Calculations on TiBr2F [Immm] with r2SCAN+U+rVV10 yield a ρ_calc of 4.06 g/cm3 and a ΔE vs. competing phases of -43 meV per atom.
Calculations on nickel platinum chloride (NiPtCl6) [R-3] with PBE yield a ρ_calc of 4.55 g/cm3, a ΔE vs. competing phases of 78 meV per atom and a cohesive energy per atom of 2.82 eV atom⁻¹.
Calculations on chromium(III) hydride [Pm-3n] with PBE yield a ρ_calc of 4.50 g/cm3, a ΔE vs. competing phases of 297 meV per atom, a cohesive energy per atom of 2.44 eV atom⁻¹ and a total DOS at the Fermi energy of 0.35 per eV per atom.
With r²SCAN, we obtain for copper cyanide [P6_3mc] a ρ_calc of 4.00 g/cm3 and a cohesive energy per atom of 5.04 eV atom⁻¹. In experiments on CuCN (monoclinic), the density is 2.92 g/cm³.
With r2SCAN+rVV10, we obtain for Cs2(ClO4)2·H2O [P1] a ρ_calc of 3.30 g/cm3, a ΔE vs. competing phases of 37 meV per atom and a cohesive energy per atom of 3.14 eV atom⁻¹.
With r²SCAN, we obtain for RbTaO3 [Pm-3m] a ρ_calc of 7.96 g/cm3 and a cohesive energy per atom of 6.28 eV atom⁻¹.
With PBE, we obtain for the U-Ga-Al compound U4Ga7Al6 [Im-3m] a ρ_calc of 8.20 g/cm3, a cohesive energy per atom of 3.95 eV atom⁻¹ and a total DOS at the Fermi energy of 0.91 per eV per atom.
With PBE, we obtain for K3Co2O3(PO4) [P1] a ρ_calc of 2.85 g/cm3, a ΔE vs. competing phases of 85 meV per atom and a cohesive energy per atom of 4.58 eV atom⁻¹.
Calculations on the Er-Rh-Zn compound Er2Rh5Zn3 [R-3m] with r²SCAN yield a ρ_calc of 11.23 g/cm3, a ΔE vs. competing phases of 9 meV per atom and a total DOS at the Fermi energy of 0.43 per eV per atom.
Calculations on sodium lithium dysprosium chloride (Na2LiDyCl6) [R3] with r2SCAN+rVV10 yield a ρ_calc of 3.00 g/cm3 and a ΔE vs. competing phases of 13 meV per atom.
Calculations on KBrF2 [P4/mmm] with r2SCAN+rVV10 yield a ρ_calc of 3.17 g/cm3, a ΔE vs. competing phases of 47 meV per atom and a cohesive energy per atom of 2.88 eV atom⁻¹.
Calculations on Sr2ZnUO6 [P21/c] with r²SCAN yield a ρ_calc of 6.89 g/cm3, a ΔE vs. competing phases of 35 meV per atom and a cohesive energy per atom of 5.77 eV atom⁻¹.
Calculations on Co2TiCl7 [P2/c] with r2SCAN+U+rVV10 yield a ρ_calc of 2.68 g/cm3 and a ΔE vs. competing phases of 38 meV per atom.
With PBE, we obtain for rubidium hexafluorohafnate(IV) [P-3m1] a ρ_calc of 4.59 g/cm3, a ΔE vs. competing phases of -26 meV per atom and a cohesive energy per atom of 5.08 eV atom⁻¹.
Calculations on K4(CO3)(O2) [Cm] with r²SCAN yield a ρ_calc of 2.20 g/cm3, a ΔE vs. competing phases of 37 meV per atom and a cohesive energy per atom of 4.11 eV atom⁻¹.
With PBE, we obtain for caesium hexafluorotantalate [Fm-3m] a ρ_calc of 2.88 g/cm3.